formula, system, functional, remark, formation enthalpy [eV]
lithium niobite (LiNbO2), "neutral O interstitial, 32-atom host supercell, chemical potentials taken from the elemental phases", DFT-PBEsol, doubtful: it includes the strain energy of another functional's geometry, 1.2